When a Ga atom (bonded to 4 O; 3.00 Å from the defect) at interstitial H (charge -1; as a hydroxyl; nearest metals Zn at 2.3 Å, Zn at 2.4 Å, Ga at 2.7 Å, Zn at 2.9 Å and Ga at 3.0 Å) in amorphous In-Ga-Zn oxide (In:Ga:Zn = 2:1:3) is calculated with DFT (r2SCAN) (remark: such values missed their lab check; a learned potential made the glass; it may ionize in a larger cell; metals trap two of the electrons, and in HSE06 such forms are almost never as stable as charge +1), the quadrupole coupling C_Q of ⁷¹Ga is 13.4 MHz and the field-gradient asymmetry η is 0.23. We ran hybrid DFT (HSE06) on N on Si's site with added H near the interface of nitrided SiO2 on Si(001) (2.6 Å into the Si from interface 1) (remark: one site in one model; one charge is only metastable; includes a wider rearrangement of the stack; this method missed its lab check) and found that its transition level above valence band of Si (-1/-2) is 1.43 eV. When SiH$_3$N(CH$_3$)$_2$* → N(CH$_3$)$_2$* + SiH$_3$* on O-precovered, Si-terminated Mo$_3$Si(110) (16.3 O/nm²) (1.35 nm² cell) is calculated with optB88-vdW//rev-vdW-DF2 (remark: the same calculation in rev-vdW-DF2 missed its lab check on clean surfaces' barriers; the surface itself rearranges; the layer rearranges into a lower form than its reference; it may split as it lands; the barrier may be too high, as the path starts above the reactants' lowest state; counts from the reactant's rearranged layer; the top may be too high, as its layer is in a higher form than the reactant's; the search may have missed a lower arrangement of the layer; may include a further rebuilding of the surface), the activation barrier from the adsorbed reactant is 2.46 eV. When Co at the Mo(110)/TiN(001) coincidence interface (one solute atom per 0.84 nm², matched at 12:10 surface cells, rotated by 26.2°, TiN strained by -1.9% and -4.1%) is calculated with RPBE (remark: not checked against measurements; an idealized interface, with no sites tried inside the TiN), the segregation energy from a substitutional site in bulk Mo (negative if bound) (most stable site) is -1.47 eV. We ran harmonic transition-state theory on RPBE//rev-vdW-DF2 on the reaction Rh(Me-amd)(CO)2* → Rh(Me-amd)(CO)* + CO* on Rh(111) precovered with 15.9 Zn per nm² (1.57 nm² cell, Me-amd: N,N'-dimethylacetamidinate) (remark: the barrier may be too high, as the path starts above the reactants' lowest state; may be too fast, as any rise to the separated fragments isn't counted) and found that its log10 of the reaction probability per collision from the gas (300 °C) is -18.9. We ran PBEsol ΔSCF on HSE06 geometries on an O atom (bonded to 2 Si at 1.64 to 1.66 Å with an angle of 135°; 2.6 Å from the defect's centre; 1.7 Å into the amorphous SiO2 from the interface at the C face (000-1) of 4H-SiC) at an O vacancy (charge 0; 1.7 Å into the amorphous SiO2 from the interface at the C face (000-1) of 4H-SiC) in a stack of model 3 of the polar SiO$_2$/4H-SiC interfaces (remark: atoms' shifts narrowly missed their lab check; one small model of the interface) and found that its core-level O 1s binding-energy shift (relative to the mean line inside the amorphous SiO2 without the defect) is -0.77 eV, its initial-state part of the O 1s shift (relative to the mean line inside the amorphous SiO2 without the defect) is 0.05 eV and its final-state (screening) part of the O 1s shift (relative to the mean line inside the amorphous SiO2 without the defect) is -0.82 eV. When As on Ga's site next to Be on Ga's site in zinc-blende GaAs (F-43m) (charge 0, spin 1/2, about Cs symmetry, nucleus: Ga with 4 As at 2.45 to 2.46 Å, 6.13 Å from the atom with the most spin) is calculated with PBEsol on HSE06 geometries (remark: the isotropic part lacks core polarization), the isotropic ⁶⁹Ga hyperfine coupling a is 52.6 MHz and the axial ⁶⁹Ga hyperfine coupling b (A∥ = a + 2b) is 1.42 MHz. We ran r2SCAN+rVV10 on a C atom (bonded to 3 H and N; one of 4 alike) of intact adsorbed SiH2(NMe2)2 on amorphous HfO$_2$ with 6.7 OH groups/nm² (coverage 0.84 per nm²) (remark: one small patch, and a learned potential made the glass) and found that its shortest bond length C-H is 1.09 Å, its longest bond length C-H is 1.10 Å, its bond length C-N is 1.48 Å and its height above the adsorbate-free surface's top heavy atom is -0.6 Å. We ran r2SCAN+rVV10 on rev-vdW-DF2 geometries on an ordered monolayer of the carboxylic acid C7H5F9O2 (R-COOH → RCOO* + H*, R = 1H,1H,2H,2H-perfluorohexyl, H* on a surface anion) on uncovered (110) surface of SnO$_2$ with the rutile structure (1.86 molecules per nm², 2 per cell) (remark: this kind of calculation missed its lab check; sensitive to the slab's thickness; such changes were mostly too negative) and found that its change in work function on coating (the step in the vacuum level, with no band bending) is -1.59 eV. When gaseous imidazole is calculated with binary-encounter-Bethe (BEB) theory on G0W0 levels//ωB97X-D3(BJ) (remark: not checked against measurements), the electron-impact ionization rate coefficient (Maxwellian electrons, kT = 2 eV) is 3.7e-16 m³/s, the electron-impact ionization rate coefficient (Maxwellian electrons, kT = 3 eV) is 2.6e-15 m³/s, the electron-impact ionization rate coefficient (Maxwellian electrons, kT = 5 eV) is 1.5e-14 m³/s and the electron-impact ionization rate coefficient (Maxwellian electrons, kT = 10 eV) is 7.6e-14 m³/s. We ran ωB97M-V/SMD//B3LYP-D4 with no outer waters on aqueous [Pt(C2H8N2)(OH)4] (octahedral, singlet, ligand bound by 2 amine N; ligand, in any protonation state: ethylenediamine) and found that its Wiberg bond order from Pt to the ligand's amine N is 0.41, its lowest Wiberg bond order from Pt to hydroxide is 0.46 and its highest Wiberg bond order from Pt to hydroxide is 0.48. We ran HSE06-D3(BJ)//r2SCAN+rVV10 on the etch step (*N)3SiF + CF4(g) → (*N)2SiF2 + *N(CF3) (CF4 breaking the Si-N back bond) on amorphous Si$_3$N$_4$ surface with 4.3 F/nm² and 4.3 NH/nm² (at the Si that starts bonded to F at 1.58, N at 1.73, N at 1.77 and N at 1.80 Å, whose 1.73 Å bond breaks, 1.16 nm² cell) (remark: r2SCAN+rVV10 missed its lab check on barriers; a lower path may exist; a structure isn't fully relaxed; its edge-sharing tetrahedra may be unusually reactive; its electronic state is in doubt; one patch of a glass that a learned potential made; one site of one small amorphous model; the surface is metastable, as it has a lower form) and found that its activation barrier (from the adsorbed state) is 4.14 eV, its transition-state energy (relative to the separated reactants) is 3.91 eV, its reverse barrier is 3.01 eV and its overall barrier (largest rise from any state to a later one) is 4.14 eV. When polar orthorhombic (Pca21) ZrO2 with Ce on 6.25% of the cation sites ((001) film at +3% biaxial strain, one quasi-random Zr30Ce2O64 cell, uniform polarization reversal through the tetragonal structure) is calculated with DFT-PBEsol (remark: not checked against measurements; the tetragonal structure is no minimum here, so the path may pass by others), the energy of the reversed state relative to the start, with the dopants left in place is 2.5 meV per formula unit and the spontaneous polarization (half the charge switched along c) is 38.9 μC/cm². We ran TASK on r2SCAN geometries on wz-CdS (P6_3mc) with Ga substituting on 6.25% of the Cd sites, 1.2×10²¹ cm⁻³ (periodic array of neutral dopants, at the undoped r2SCAN+rVV10 lattice, no spin-orbit coupling) (remark: the same calculation in HSE06 missed its lab check) and found that its calculated change in the band gap on doping (between the host-like band edges) is -0.338 eV. We ran hybrid DFT (HSE06) on Si replacing Te in rhombohedral Bi$_2$Te$_3$ (on the 6c site with 3 Bi + 2 Te neighbours at a mean 3.36 Å) (remark: a further charge may be stable; this method missed its lab check) and found that its highest stable charge is 4 e and its lowest stable charge is -2 e. We ran HSE06 on r2SCAN+rVV10 geometries on (Be, O)-codoped rock-salt Al$_{0.75}$Sc$_{0.25}$N with 2.08% of the cations replaced by Be and 2.08% of the anions by O (stress-free, one quasi-random Al35Sc12BeN47O cell) (remark: this method missed its lab check) and found that its calculated band gap (counting any defect levels) is 3.09 eV. When a C atom (bonded to O and 2 C, and to As of the surface) of intact adsorbed hexafluoroacetylacetone (enol) on clean In$_{0.5}$Ga$_{0.5}$As(110) (coverage 0.69 per nm²) is calculated with PBEsol ΔSCF on r2SCAN+rVV10 geometries (remark: not checked against measurements; the alloy is an ordered stand-in), the core-level C 1s binding-energy shift (relative to C bonded to O and 2 C in gaseous Hhfac, 1.31, 1.36 and 1.52 Å from its heavy neighbours) is -2.76 eV. We ran DD-RSH-CAM on Pd replacing Al in CuAu-ordered Ga$_{0.5}$Al$_{0.5}$As (an ordered alloy) and found that its zero phonon line (electron capture at charge 0) is 1.18 eV, its relaxation energy (electron capture at charge 0) is 0.23 eV, its mean phonon energy (electron capture at charge 0) is 24 meV, its lower bound on the Huang Rhys factor (electron capture at charge 0) is 9.5, its classical barrier to nonradiative capture (electron capture at charge 0) is 1.01 eV and its emission peak if radiative (electron capture at charge 0) is 0.95 eV. We ran r2SCAN+rVV10 on the ligand transfer F* + SiHCl(CH3)2 → H* + SiFCl(CH3)2, which hands H to a top Ga atom (originally bonded to 5 F) on fivefold-coordinated site on GaF$_3$(01$\bar{1}$2) (2.01 nm² cell) and found that its H-Ga distance at the transition state (a bond that the reaction forms) is 1.71 Å, its Si-F distance at the transition state (a bond that the reaction forms) is 2.12 Å, its Si-H distance at the transition state (a bond that the reaction breaks) is 1.67 Å, its F-Ga distance at the transition state (a bond that the reaction breaks) is 2.04 Å and its lower bound on the transition state's imaginary frequency is 121 cm-1. We ran r2SCAN+rVV10 on the reaction Ta-N + H2 → Ta-H + H-N of one molecule with one Ta-N bond in Ta$_3$N$_5$ in non-crystalline form (at one 2.2 Å bond picked for a low transition state and for a low product, with the attacked Ta bonded to 6 N, and the leaving N to 3 Ta at angles of 94° and 172° to the bond, in the product) (remark: a learned potential made the glass; other bonds change too; the attacked bond doesn't fully break) and found that its distance from the attacked Ta to the leaving N is 2.29 Å, its distance from the attacked Ta to the molecule's attacking H is 1.86 Å, its distance from the molecule's attacking H to the transferred H is 3.51 Å and its distance from the leaving N to the transferred H is 1.04 Å. We ran HSE06-D3(BJ)//r2SCAN+rVV10 on the reaction SiCl3* → SiCl2* + Cl* (further dissociation; following Si2Cl6 → SiCl3* + SiCl3*; the grafted Si is bonded to one O of the surface; SiCl3 = trichlorosilyl) on clean ZnO(10$\bar{1}$0) (wurtzite) (1.34 nm² cell) (remark: not checked against measurements) and found that its activation barrier is 0.46 eV and its reverse barrier is 1.19 eV. When gaseous RuCp(allyl) (name: (allyl)(cyclopentadienyl)ruthenium) is calculated with G0W0@ωB97X-D3(BJ)//ωB97X-D3(BJ) (remark: not checked against measurements), the binding energy of occupied level 7 (counted from the highest, with levels of like energy grouped) is 10.8 eV, the binding energy of occupied level 8 (counted from the highest, with levels of like energy grouped) is 13.0 eV, the binding energy of occupied level 9 (counted from the highest, with levels of like energy grouped) is 13.2 eV, the binding energy of occupied level 10 (counted from the highest, with levels of like energy grouped) is 13.2 eV, the binding energy of occupied level 11 (counted from the highest, with levels of like energy grouped) is 14.1 eV and the binding energy of occupied level 12 (counted from the highest, with levels of like energy grouped) is 16.0 eV. When an O atom (bonded to 1 Ga and 3 Zn at 1.82 to 2.19 Å) in amorphous Ga-Zn oxide (Ga:Zn = 1:2) (defect-free, quenched sample 4) is calculated with HSE06 on r2SCAN geometries (remark: such values missed their lab check; a learned potential made the glass), the quadrupole coupling C_Q of ¹⁷O is -2.66 MHz. We ran PBEsol on r2SCAN+rVV10 geometries on a short-circuited Ru(0001)/Hf$_{0.5}$Zr$_{0.5}$O$_2$(111)/Ru(0001) capacitor with a polar Pca2_1 film (6 cation planes thick, ordered alloy, hcp Ru strained to fit the film, abrupt single-domain model, polarization counted from cubic fluorite, with Ta in place of the metal of the electrode's first plane at its top interface, polarized toward the top interface) (remark: not checked against measurements; the film became distorted at an interface) and found that its out-of-plane electric field in the film (negative if it opposes the polarization) is -3.3 MV/cm.